Computed values

When the (110) surface of InGaSb2 [I-42d] (8.9 Å film) is calculated with HSE06 hybrid DFT, the γ_surf is 0.46 J/m².

When a (110)-oriented surface of HgZnSe₂ (mercury zinc selenide) [I4̄2d, tetragonal] (10.4 Å film) is calculated with N12-SX, the electron affinity is 4.07 eV.

We ran r²SCAN+D3(BJ)-ATM on arsenic at the tellurium position (AsTe) (site 1 of 2) in TiTe₂ (titanium ditelluride) [P6₃mc, hexagonal] (1 in 16) and found that its DOS near EF (about ±0.4 eV) is 0.374 states/eV per atom.

When a (110)-oriented surface of Pt₄Sn intermetallic [I4/m, tetragonal] (8.9 Å film) is calculated with HSE06 hybrid DFT (remark: doubtful: it includes the strain energy of another functional's geometry), the γ_surf is 1.77 J/m².